amorphous In-Ga-Zn oxide (In:Ga:Zn = 1:1:2), interstitial H (charge 0; as H on metal; nearest metals Zn at 1.8 Å, Ga at 2.7 Å, Zn at 2.9 Å, In at 2.9 Å and In at 3.2 Å)
functional: r²SCAN
remark: not checked against measurements; a learned potential made the glass; the structure isn't a minimum in HSE06; this form is never the stable one in HSE06
standard deviation of the whole ESR pattern from In, Ga and H hyperfine splittings: 19.8 mT
standard deviation of the whole ESR pattern from In, Ga and H hyperfine splittings (without the nucleus that adds most): 4.7 mT
participation ratio of the spin (as a share of a cell of about 160 atoms): 0.030